Crystal  Symmetry  System  Method  Remark  Result
Cu2Sb3  R-3c  -  SG4  -  electronic DOS in a window of about ±0.2 eV centered on the Fermi energy 0.364 states/eV per atom
TaNb2W6Al3  Immm  -  GGA-PBEsol  -  volume per atom 15.8 Å³/atom
C-type Tm2Si2O7(110) surface  -  5.3 Å film  GGA-PBEsol  not the ground state  electron affinity (EA) 5.81 eV
Y5S6  C2/m  (010) surface, 5.8 Å film  r2SCAN+SOC  -  vacuum work function 2.77 eV
MnNi5Zn6  Immm  (001) surface, 16.9 Å film  HSE06 hybrid DFT  doubtful: it includes the strain energy of another functional's geometry  E_surf 1.56 J m⁻²
SrLaFeSnO6  Pc  point defect Sn_Sr^{0}, 40-atom cell  HSE06 hybrid DFT  not the ground state  mean radial displacement of the defect's first coordination shell (positive outward) 0.059 angstrom; largest displacement of a host atom 0.149 angstrom
ThIrBi  F-43m  -  r2SCAN meta-GGA  -  volume per atom 26.5 Å³/atom
V2MoCr  Fm-3m  (110) surface, 6.3 Å film  r2SCAN meta-GGA  -  electronic DOS in a window of about ±0.2 eV centered on the Fermi energy 1.216 states/eV per atom
Ta2Nb2CN(11-20) surface  P3m1  9.3 Å film  BEEF-vdW  -  vacuum work function 3.81 eV
CaMg2Cu4  -  (100) surface slab, about 8 Å thick (on the ordered crystal's own axes)  r2SCAN meta-GGA  doubtful  electronic DOS in a window of about ±0.2 eV centered on the Fermi energy 0.339 states/eV per atom
Sr6ZnBi2  P-62m  -  MACE-MPA-0 (machine-learned potential)  without LO-TO splitting  maximum zone-center phonon frequency (no LO-TO splitting) 107 1/cm
Mg3RuPd2Sn3  P-62m  (10-10) surface, 6.6 Å film  r2SCAN meta-GGA  -  mean nearest-neighbor separation 2.715 angstrom; film thickness measured between the outermost atomic centers 5.009 angstrom; minimum nearest-neighbour distance 2.667 angstrom
Ba3Pd7In2  C2/m  (100) surface, 4.7 Å film  PET-MAD-S 1.6 (machine-learned potential)  -  E_surf 0.87 J m⁻²
Ba3Os2RuRh3P6  F222  -  PET-MAD-S 1.6 (machine-learned potential)  -  G_VRH 45.86 GPa; Young's modulus (Voigt–Reuss–Hill average) 117.1 GPa; Γ-point frequency of the computational cell's topmost phonon branch 395.0 1/cm; ΔE_mix vs. I-4m2 BaRuRhP2 and I-4m2 BaOsRhP2 -0.906 meV atom⁻¹; Voigt-Reuss-Hill Poisson ratio ν_VRH 0.276; longitudinal sound velocity vl (polycrystalline) 4.407 km/s
MgZn2-type KAg2  -  point defect Hf_K, 1 in 12  r2SCAN meta-GGA  -  electronic DOS in a window of about ±0.4 eV centered on the Fermi energy 0.369 states/eV per atom
Sc2Hf3N4  P-3m1  point defect Pb_Hf (3-fold site), 1 in 12  GGA-PBEsol  -  electronic DOS in a window of about ±0.4 eV centered on the Fermi energy 0.310 states/eV per atom